1. ZrB2 (P6/mmm), Hf on Zr's site, rich limits set by the pure elements or spontaneous vacancies, ignoring other compounds: optB86b-vdW on r2SCAN geometries (remark: not checked against measurements; may not be converged with the cell's size) solution energy (Zr-rich, Hf from bulk Hf) 0.04 eV, solution energy (B-rich, Hf from bulk Hf) -3.12 eV
2. MoSi2 (I4/mmm), In on Si's site, rich limits set by the pure elements or spontaneous vacancies, ignoring other compounds: RPBE on r2SCAN geometries (remark: not checked against measurements; may not be converged with the cell's size) solution energy (Mo-rich, In from bulk In) 1.67 eV, solution energy (Si-rich, In from bulk In) 2.36 eV
3. Ru2Al3 (No. 139), Ni_Ru center: RPBE on r2SCAN geometries (remark: not checked against measurements) solution energy (against bulk Ni and bulk Ru) 0.31 eV
4. CoSi2 (cobalt disilicide) (No. 225), Zn_Si center: PBEsol on r2SCAN geometries (remark: not checked against measurements) solution energy (against bulk Zn and bulk Si) 1.45 eV
5. ScAl (Pm-3m), Ir on Sc's site: PBEsol on r2SCAN geometries (remark: not checked against measurements; may not be converged with the cell's size) solution energy (against bulk Ir and bulk Sc) -0.04 eV
6. Ag (silver) (No. 225), N trapped at a vacancy, relative to the vacancy-free host, N adjacent to 5 Ag, NH3 as N source and H2 as by-product: RPBE on rescaled r2SCAN geometries (remark: not checked against measurements; a site further from the vacancy may bind it more) solution energy (without zero-point energy) 4.85 eV, solution energy (with zero-point energy from r2SCAN) 4.41 eV
7. NbSi2 (niobium disilicide) (No. 180), B_i center, lowest-energy site, B coordinated by 4 Si and 4 Nb, referenced to α-rhombohedral B: r2SCAN+rVV10 on rescaled r2SCAN geometries (remark: not checked against measurements) solution energy (without zero-point energy) 0.94 eV
8. tantalum nitride (TaN) (P-62m), silver substituting for nitrogen, chemical-potential range limited by precipitation of the pure elements or by vacancies forming spontaneously, without other compounds as competing phases: PBEsol on r2SCAN geometries (remark: not checked against measurements; may not be converged with the cell's size) solution energy (Ta-rich, Ag from bulk Ag) 7.48 eV, solution energy (N-rich, Ag from bulk Ag) 10.17 eV
9. TiC (Fm-3m), Sn on C's site: PBEsol on r2SCAN geometries (remark: not checked against measurements) solution energy (against bulk Sn and diamond) 6.40 eV
10. Nb (niobium) (No. 229), Be_Nb center: r²SCAN (remark: not checked against measurements) solution energy (against bulk Be) 0.61 eV
11. Hf (hafnium) (No. 194), Ta_Hf center: PBEsol on r2SCAN geometries (remark: not checked against measurements) solution energy (against bulk Ta) 0.61 eV
12. Re (rhenium) (No. 194), Sb_Re center: RPBE on r2SCAN geometries (remark: not checked against measurements) solution energy (against bulk Sb) 1.57 eV
13. W (tungsten) (No. 223), S_i center, most favorable position, S 5-fold coordinated by W, with respect to S in gaseous S2: RPBE on rescaled r2SCAN geometries (remark: not checked against measurements) solution energy (without zero-point energy) 3.41 eV, solution energy (with zero-point energy from r2SCAN) 3.48 eV
14. Be interstitial in hydrogenated amorphous silicon nitride (a-SiN:H, 20 at.% H), q = 0, average of the lowest-energy sites of the cells: DD-PBE0 on r2SCAN geometries (remark: not checked against measurements; the glass is a bond-switching model; the glass settled further in some cells; the guest binds to a flaw of the glass in some cells) solution energy (against a free Be atom) -4.97 eV
15. IrO2 (iridium oxide) (No. 136), Cl trapped at a vacancy of Ir, vacancy creation plus Cl insertion beside 4 O, HCl dissociating to supply Cl and give off H2, removed Ir at the pure element's chemical potential: r2SCAN+rVV10 on rescaled r2SCAN geometries (remark: not checked against measurements) solution energy (without zero-point energy) 6.94 eV, solution energy (with zero-point energy from r2SCAN) 6.94 eV
16. excess Ni atom in non-crystalline HfAl2O5, charge q = -1, E_F − E_VBM = E_g/2, mean of the per-cell minimum-energy sites: PBEsol on r2SCAN geometries (remark: not checked against measurements; a learned potential made the glass; the glass settled further in some cells) solution energy (against bulk Ni) 3.36 eV, solution energy (against a free Ni atom) -2.10 eV